Simulation summary

Within r2SCAN, YNb3O6 (space group P6322) is found to have a static dielectric constant of 12.5.